DFT-r2SCAN predicts that P<sub>Ge</sub> (site 1 of 8) in Ge8 Si3 Sn1 (P3m1, No. 156) (1 of 32 replaced) (remark: doubtful: the moment doesn't fit the electron count, so bands are partly filled on this k-mesh) has a M<sub>tot</sub> per cell of 0.555 μB and a highest spin moment of any atom of 0.045 μB.

optB86b-vdW predicts that F substituting for O (next to 3 Na, 2 Ni and 1 Pb) in Na2NiPbO4 (P2/m) (25% F) has a M<sub>tot</sub> per cell of 0.926 μB and a highest spin moment of any atom of 0.310 μB.

DFT-PBEsol predicts that Sn<sub>Ge</sub> in Al4 Gd1 Ge2 Ni1 (R-3m, No. 166) (1 of 8 replaced) has a mean density of states in a window of roughly ±0.4 eV centred on E<sub>F</sub> of 0.295 states/eV per atom, a spin polarization P close to the Fermi level of -11.61 %, a M<sub>tot</sub> per cell of 27.71 μB and a highest spin moment of any atom of 6.953 μB.

DFT-HSE06 predicts that the (001) facet of Ir1 Ru5 Ti6 (Immm, No. 71) (12.9 Å thick layer) (remark: doubtful: it includes the strain energy of another functional's geometry) has a γ<sub>surf</sub> of 2.85 J/m².

evGW@r2SCAN predicts that a neutral O vacancy (site 3 of 4) in Mg4SnSiO8 (P3m1) (42-atom cell) has a theoretical largest eigenvalue gap in the neighborhood of the Fermi level of 5.194 eV and a theoretical energy gap between occupied and unoccupied states of 5.194 eV.

DFT-r2SCAN predicts that neutral V<sub>U</sub> in B4 U1 W1 (Cmmm, No. 65) (cell size N<sub>atoms</sub> = 24) has a mean density of states in a window of roughly ±0.4 eV centred on E<sub>F</sub> of 0.415 states/eV per atom, a spin polarization P close to the Fermi level of 36.69 % and a highest spin moment of any atom of 1.599 μB.

SCAN+rVV10 predicts that neutral V<sub>Ta</sub> in S2 Se4 Sn2 Ta1 (P3m1, No. 156) (36-atom cell, chemical potentials of the pure elements) (remark: doubtful: it includes the strain energy of another functional's geometry) has a formation enthalpy of 2.67 eV.

DFT-PBEsol gives As<sub>S</sub> in Ni1 Rb2 S2 (Immm, No. 71) (6.25% As substitution) (remark: doubtful) a theoretical largest eigenvalue gap in the neighborhood of the Fermi level of 0.328 eV.

DFT (LDA) predicts that the (100) facet of Ir3 Mo1 Ti4 (I4/mmm, No. 139) (10.9 Å thick layer) has a mean density of states in a window of roughly ±0.2 eV centred on E<sub>F</sub> of 0.651 states/eV per atom.

DFT-HSE06 predicts that the (100) facet of As1 S3 Sc4 (I4/mmm, No. 139) (13.1 Å thick layer) (remark: doubtful) has a mean density of states in a window of roughly ±0.2 eV centred on E<sub>F</sub> of 0.448 states/eV per atom.

DFT-HSE06 gives a neutral Hf vacancy (site 2 of 2) in TiHf2NbO8 (P1) (36-atom cell) a M<sub>tot</sub> per cell of 1 μB and a highest spin moment of any atom of 0.653 μB.

DFT (LDA) predicts that Al<sub>Sn</sub> in Hf1 Sn1 Te4 (P3m1, No. 156) (1 of 4 replaced) has a mean density of states in a window of roughly ±0.4 eV centred on E<sub>F</sub> of 0.408 states/eV per atom.

DFT-r2SCAN gives P<sub>Se</sub> (site 3 of 5) in S5 Se5 Sn4 Ti1 (P3m1, No. 156) (1 of 15 replaced) (remark: doubtful: it includes the strain energy of another functional's geometry) a substitution energy of 2.12 eV.

DFT-r2SCAN predicts that the (11-20) facet of Ba2 Ni1 Zn1 (R3m, No. 160) (6.5 Å thick layer) has a mean density of states in a window of roughly ±0.2 eV centred on E<sub>F</sub> of 0.861 states/eV per atom.

DFT-r2SCAN gives a sheet of Ga2S2Te a lattice parameter a of 3.662 Å and a vertical distance between the top and bottom atoms of 6.307 Å.

DFT-PBEsol predicts that a thin (001)-oriented layer of Pd2 Te1 (approximately 12 Å thick) has an electron work function of 4.48 eV.

vdW-DF3-opt1 predicts that neutral V<sub>Al</sub> (next to 3 Ga, 2 Ge and 5 W) in Al3 Ga1 Ge2 W3 (C2, No. 5) (27-atom cell, chemical potentials of the pure elements) (remark: doubtful: it includes the strain energy of another functional's geometry) has a formation enthalpy of 2.81 eV.

DFT-r2SCAN gives a neutral P vacancy in Ca5P3H (P63/mcm) (36-atom cell, from the pure elements) a formation enthalpy of 4.63 eV.

DFT-r2SCAN predicts that F7 H1 O2 V4 (P1, No. 1) has a Debye temperature from elastic constants of 497.3 K.

DFT (LDA) predicts that Ga substituting for Cd (site 1 of 4) in Mg3Cd4S6Se (Cm) (1 in 8) (remark: doubtful: it includes the strain energy of another functional's geometry) has a substitution energy of 0.85 eV.

DFT-r2SCAN predicts that neutral V<sub>P</sub> (site 1 of 2) in As1 In6 P2 Sb3 (Pmm2, No. 25) (cell size N<sub>atoms</sub> = 24) has a mean outward displacement of first-shell atoms from the defect site of -0.057 Å and a largest host-atom relaxation distance of 0.997 Å.

DFT-HSE06 predicts that Tl<sub>In</sub> (site 1 of 2) in In2 Pb1 Te4 Th1 (P2/m, No. 10) (1 of 8 replaced) has a theoretical largest eigenvalue gap in the neighborhood of the Fermi level of 0.846 eV and a theoretical energy gap between occupied and unoccupied states of 0.846 eV.

DFT-PBEsol gives the (010) surface of TlCdBr3 (Pnma) (4.1 Å film) a mean NN distance of 2.688 Å, a separation of the film's two opposite outermost atomic planes of 3.354 Å and a shortest nearest-neighbor distance of 2.561 Å.

DFT-PBEsol gives Hf<sub>Y</sub> in Sc2 Y1 (P-3m1, No. 164) (1 of 9 replaced) a substitution energy of 0.15 eV.

DFT-r2SCAN gives Cd<sub>Ag</sub> in Ag2 F8 Ga1 Ni1 (Cmmm, No. 65) (1 of 4 replaced) a mean density of states in a window of roughly ±0.4 eV centred on E<sub>F</sub> of 0.340 states/eV per atom, a spin polarization P close to the Fermi level of 27.74 %, a M<sub>tot</sub> per cell of 3 μB and a highest spin moment of any atom of 1.731 μB.

SevenNet-l3i5 (machine-learned potential) gives the (010) facet of N2 O1 Ti2 (Cmc2<sub>1</sub>, No. 36) (12.0 Å thick layer) a γ<sub>surf</sub> of 1.09 J/m².

HSE12s predicts that the (11-20) facet of Ni2 Sb1 Sn1 (P-6m2, No. 187) (3.9 Å thick layer) (remark: doubtful: it includes the strain energy of another functional's geometry) has a γ<sub>surf</sub> of 1.16 J/m².

DFT-PBEsol gives the (001) surface of Tl2RuCl2Br4 (C2/m) (11.7 Å film) a γ<sub>surf</sub> of 0.09 J/m².

r2SCAN+rVV10 gives neutral Ti<sub>Fe</sub> in Fe1 Ir1 Ti2 (Fm-3m, No. 225) (32-atom cell, chemical potentials of the pure elements) (remark: doubtful: it includes the strain energy of another functional's geometry) a formation enthalpy of 0.52 eV.

SevenNet-0 (machine-learned potential) gives Pb<sub>Si</sub> (site 1 of 9) in Ge6 Si9 Sn1 (Pm, No. 6) (1 of 18 replaced) a substitution energy of 1.34 eV.

DFT-PBEsol predicts that a neutral Ti vacancy in Zr3Ti2Pt3 (P63/mcm) (32-atom cell, from the pure elements) has a formation enthalpy of 2.33 eV.

DFT-PBEsol predicts that a neutral Te-on-S antisite (next to 1 Nb and 2 Re) in NbReS2Te2 (Imm2) (36-atom cell, from the pure elements) has a formation enthalpy of 1.17 eV.